SevenNet-0 (machine-learned potential) predicts that HfO<sub>8</sub>SiZr<sub>2</sub> (I-42m) has a bulk modulus of 213 GPa. r²SCAN predicts that AlGa<sub>3</sub>Mn<sub>2</sub>Ti<sub>2</sub> (I4mm) (remark: doubtful) has a bulk modulus of 107 GPa. GGA-PBEsol gives Co<sub>4</sub>IrNb (F-43m) a bulk modulus of 249 GPa. DFT-LDA predicts that S<sub>2</sub>Se<sub>2</sub>SiSn (C2) has a bulk modulus of 23 GPa. MACE-MPA-0 (machine-learned potential) predicts that N<sub>2</sub>SiSr (Cmce) (remark: doubtful: the cell is unstable against strain in DFT) has a bulk modulus of 110 GPa. GGA-PBEsol predicts that AuBa<sub>2</sub>Cd<sub>3</sub>Ge<sub>4</sub> (C222) has a bulk modulus of 60 GPa. GGA-PBEsol gives LiInF4 (Cmmm) a bulk modulus of 59 GPa. r²SCAN predicts that bcc vanadium has a bulk modulus of 193 GPa. Experiment gives it a bulk modulus of 160 GPa (bcc). PET-OMat-S (machine-learned potential) gives N<sub>2</sub>ScY (P3m1) a bulk modulus of 171 GPa. GFN1-xTB (tight binding) gives Al<sub>4</sub>AsP<sub>3</sub> (P3m1) a bulk modulus of 69 GPa. PET-OMAD-S (machine-learned potential) predicts that SnPtSe4 (Imma) has a bulk modulus of 35 GPa. GGA-PBEsol gives Ni<sub>3</sub>WZn<sub>2</sub> (P4/mmm) a bulk modulus of 201 GPa.